With GW (G0W0@PBE), we obtain for t-zirconium oxide (under biaxial strain of -1.2% in the (001) plane) a theoretical electronic band gap of 5.7 eV. In experiments on unstrained ZrO2 (tetragonal, P42/nmc), the band gap is 5.8 eV.
With MACE-MPA-0 (machine-learned potential), we obtain for YTi2TaO8 (space group I-4m2) a mean atomic volume of 13 Å3/atom.